GGA-PBEsol gives the band of the scissor of NH2 bonded to Hf and Si (one mode per cell) at the reacting site after the step N-H* + Hf(NEtMe)4 → N-Hf(NEtMe)3* + HNEtMe on α-cristobalite SiO₂(101) surface with 4.9 NH₂/nm² (cell covering 1.6 square nanometres) (remark: not checked against measurements; one of several forms of this termination; the product may have lower forms) an infrared intensity (per cell, field normal to the surface) of 8.3 km/mol.
rev-vdW-DF2 predicts that the band of the scissor of SiH2 bonded to two Si (one mode per cell) at the reacting site after the step Si2H6(g) → Si2H5* + H* (at an adatom and the nearest rest atom (bare Si and bare Si)) on clean Si(111)-2×2 with adatoms (cell covering 1.5 square nanometres) (remark: not checked against measurements; the product may have lower forms) has an infrared intensity (per cell, field normal to the surface) of 3.4 km/mol.